Simulation summary

At the DFT (r2SCAN) level, the ordered PbS0.5Se0.25Te0.25 (10-10) surface (space group #166) (6.2 Å thick layer) shows a surface formation energy of 0.39 J/m².

At the GW (G0W0@r2SCAN) level, a neutral Te vacancy (next to 4 Hg) in CdHg3Te4 (space group P-4m2) (32-atom cell) shows a theoretical widest band gap in the vicinity of the Fermi level of 0.809 eV and a theoretical electronic gap between occupied and empty levels of 0.809 eV.

At the hybrid DFT (HSE06) level, the MgY2S3 (110) surface (space group #139) (10.7 Å thick layer) (remark: doubtful: it includes the strain energy of another functional's geometry) shows a surface formation energy of 0.61 J/m².

According to hybrid DFT (HSE06), Sc4Ru2GaSn (space group #166) has a density of states within about 0.4 eV of the Fermi energy of 0.395 states/eV per atom.

At the DFT (r2SCAN) level, ordered Mg0.5Zn2.5BN3 (space group #139) shows a 589 nm reflectivity of 16.32 %, an index of refraction n for 589 nm light of 2.350, an optical extinction coefficient at a wavelength of 589 nm of 0.096, an index of refraction n for 193 nm light of 2.374 and an optical extinction coefficient at a wavelength of 193 nm of 1.314.

According to SevenNet-l3i5+D3(BJ) (machine-learned potential), neutral V_Si in β-cristobalite silicon(IV) oxide (space group #122) (oxygen-rich, 24 atoms/cell) has an E_form of 7.36 eV.

At the DFT-PBEsol level, La6Sc3Pd2Ir10Sb9 (space group #21) (dopants close together) shows a density of states within about 0.4 eV of the Fermi energy of 0.661 states/eV per atom and a pair binding energy (negative = bound) of -0.129 eV.

At the DFT-PBEsol level, a film, in (110) orientation, of ScAuAg (ca. 7 Å thick, outermost silver exchanged for cadmium) shows a density of states within about 0.2 eV of the Fermi energy of 0.569 states/eV per atom.

At the r2SCAN+D4 level, the ordered Hg0.5Zn0.5Se (100) surface (space group #33) (14.3 Å thick layer) shows an IP of 5.72 eV.

At the HISS level, Al_Zn (next to 3 Au and 9 Zn) in AuZn5 (space group #189) (Al doping level: 6.67%) shows a density of states within about 0.4 eV of the Fermi energy of 0.175 states/eV per atom.

At the hybrid DFT (HSE06) level, La_Y in Mg2YGe2 (space group #139) (1 out of 5) shows a density of states within about 0.4 eV of the Fermi energy of 0.354 states/eV per atom.

According to r2SCAN-L, a neutral Al vacancy (site 3 of 3) in Al3B5N5P3 (space group Cm) (32-atom cell) (remark: doubtful) has a total spin magnetic moment of the cell of 1.033 μB.